{"formula": "Ca2Hf7O16", "sg": "R-3", "case": "gap: HSE06, wavelength: 589, thickness: 500", "xc": "r2SCAN with independent particles and HSE06's gap, where absorption reaches 1 per μm", "remark": "by direct transitions alone, 0.23 eV above the indirect gap", "absorption onset (α = 1 μm⁻¹) [eV]": 6.24}
{"formula": "CuMnO2", "sg": "C2/m", "xc": "r2SCAN+U with independent particles and r2SCAN+U's gap, where absorption reaches 1 per μm", "remark": "by direct transitions alone, 0.30 eV above the indirect gap", "absorption onset (α = 1 μm⁻¹) [eV]": 1.44}
{"formula": "Ag2HgSiSeS3", "sg": "Cm", "case": "gap: HSE06, wavelength: 589, thickness: 500", "xc": "r2SCAN with independent particles and HSE06's gap, where absorption reaches 1 per μm", "remark": "by direct transitions alone, 0.26 eV above the indirect gap", "absorption onset (α = 1 μm⁻¹) [eV]": 1.63}
{"formula": "Pr2O2Te", "sg": "I4/mmm, #139", "case": "gap: HSE06, wavelength: 589, thickness: 500", "xc": "r2SCAN with independent particles and HSE06's gap, where absorption reaches 1 per μm", "remark": "by direct transitions alone, 0.62 eV above the indirect gap", "absorption onset (α = 1 μm⁻¹) [eV]": 2.97}
{"formula": "SrCu3Sn4O12", "sg": "Im-3", "xc": "r2SCAN+U with independent particles and r2SCAN+U's gap, where absorption reaches 1 per μm", "remark": "0.82 eV above the gap", "absorption onset (α = 1 μm⁻¹) [eV]": 2.96}
{"formula": "InAl2N3", "sg": "Cmc2_1, #36", "case": "gap: HSE06, wavelength: 589, thickness: 500", "xc": "r2SCAN with independent particles and HSE06's gap, where absorption reaches 1 per μm", "absorption onset (α = 1 μm⁻¹) [eV]": 3.56}
{"formula": "ferroelectric LiTaO3", "sg": "R3c", "case": "gap: HSE06, wavelength: 589, thickness: 500", "xc": "r2SCAN with independent particles and HSE06's gap, where absorption reaches 1 per μm", "remark": "by direct transitions alone, 0.05 eV above the indirect gap", "absorption onset (α = 1 μm⁻¹) [eV]": 5.47}
{"formula": "Sn2OF5", "sg": "C2/m, #12", "xc": "r2SCAN with independent particles and HSE06's gap, where absorption reaches 1 per μm", "remark": "by direct transitions alone, 0.62 eV above the indirect gap", "absorption onset (α = 1 μm⁻¹) [eV]": 3.94}
{"formula": "CuGaSiSe4", "sg": "I-4, #82", "xc": "r2SCAN with independent particles and HSE06's gap, where absorption reaches 1 per μm", "absorption onset (α = 1 μm⁻¹) [eV]": 2.67}
{"formula": "rock salt PbS", "case": "gap: HSE06, wavelength: 248, thickness: 500", "xc": "r2SCAN with independent particles and HSE06's gap, where absorption reaches 1 per μm", "absorption onset (α = 1 μm⁻¹) [eV]": 1.03}
{"formula": "monoclinic Cu2SiS3", "sg": "Cc, #9", "xc": "r2SCAN with independent particles and HSE06's gap, where absorption reaches 1 per μm", "absorption onset (α = 1 μm⁻¹) [eV]": 2.58}
{"formula": "Li2Mg3Si2", "sg": "P4_2mc, #105", "case": "gap: own, wavelength: 589, thickness: 500", "xc": "r2SCAN with independent particles and r2SCANh's gap, where absorption reaches 1 per μm", "remark": "by direct transitions alone, 0.85 eV above the indirect gap", "absorption onset (α = 1 μm⁻¹) [eV]": 1.38}
{"formula": "pyrochlore Mn2In2O7", "case": "gap: HSE06, wavelength: 589, thickness: 200", "xc": "r2SCAN+U with independent particles and HSE06's gap, where absorption reaches 1 per μm", "remark": "by direct transitions alone, 0.59 eV above the indirect gap", "absorption onset (α = 1 μm⁻¹) [eV]": 3.24}
{"formula": "Zn3In2O6", "sg": "P1", "xc": "r2SCAN with independent particles and HSE06's gap, where absorption reaches 1 per μm", "absorption onset (α = 1 μm⁻¹) [eV]": 2.50}
{"formula": "calcite-type InBO3", "sg": "R-3c", "xc": "r2SCAN+rVV10 with independent particles and HSE06's gap, where absorption reaches 1 per μm", "remark": "by direct transitions alone, 0.52 eV above the indirect gap", "absorption onset (α = 1 μm⁻¹) [eV]": 5.31}
{"formula": "orthorhombic Ca2Si", "xc": "an independent-particle absorption spectrum (r2SCAN, shifted to HSE06's gap)", "remark": "0.56 eV above the gap", "absorption onset (α = 1 μm⁻¹) [eV]": 1.11}
{"formula": "Ga2SiTe", "sg": "I-42d, #122", "xc": "r2SCAN+rVV10 with independent particles and HSE06's gap, where absorption reaches 1 per μm", "remark": "by direct transitions alone, 0.49 eV above the indirect gap", "absorption onset (α = 1 μm⁻¹) [eV]": 1.90}
{"formula": "α-Zn2SiO4", "xc": "r2SCAN with independent particles and HSE06's gap, where absorption reaches 1 per μm", "remark": "0.35 eV above the gap", "absorption onset (α = 1 μm⁻¹) [eV]": 5.14}
{"formula": "ZnMn2O4", "sg": "I4_1/amd, #141", "xc": "an independent-particle absorption spectrum (r2SCAN, shifted to HSE06's gap)", "remark": "by direct transitions alone, 0.09 eV above the indirect gap", "absorption onset (α = 1 μm⁻¹) [eV]": 3.09}